When HfSiC2 [R3m, rhombohedral] (uniaxially strained by +0.5% along [1-100]) is calculated with GGA-PBEsol (remark: doubtful), the hole eff. mass (directional harmonic avg.) is 1.107 m₀.